DFT results

Crystal; System; Theory; Remark; log10(equilibrium coverage) of the molecularly adsorbed species at 250 °C, as a fraction of sites and with reactions neglected
amorphous SiO2 with 4.1 OH per nm²; bis(ethylbenzene)molybdenum adsorbed, 1.45 nm² cell, gas at 10 Pa; transition-state theory on optB88-vdW//r2SCAN+rVV10; "not checked against measurements; one patch of a glass that a learned potential made; the slab has a lower form"; -1.7
clean (0001) facet of Ru; "(cyclopentadienyl)tris(dimethylamido)hafnium adsorbed on a full inhibitor layer of C6H6 (bound by C6H6 → C6H6*; 2.5 per nm²), 1.57 nm² cell, gas at 10 Pa"; transition-state theory on r2SCAN+rVV10; "not checked against measurements; with estimated vibrations"; -8.2
bare W(110); "tetrakis(ethylmethylamido)hafnium adsorbed on a full inhibitor layer of 3-hexyne (bound by hexyne → C6H9* + ½ H2; 3.4 per nm²), less one molecule per cell,, 1.48 nm² cell, gas at 10 Pa"; transition-state theory on rev-vdW-DF2//r2SCAN+rVV10; "not checked against measurements; with estimated vibrations"; -9.3
amorphous Si3N4 with surface densities of 4.3 NH2 and 4.3 NH per nm²; "Hf(NO3)4 adsorbed on a full inhibitor layer of acetic acid (bound by AcOH + NH2* → C2H3O2* + NH3; 4.3 per nm²), 1.16 nm² cell, gas at 10 Pa"; transition-state theory on ωB97M-V//r2SCAN+rVV10; "not checked against measurements; one patch of a glass that a learned potential made; the slab has a lower form; with estimated vibrations"; -4.0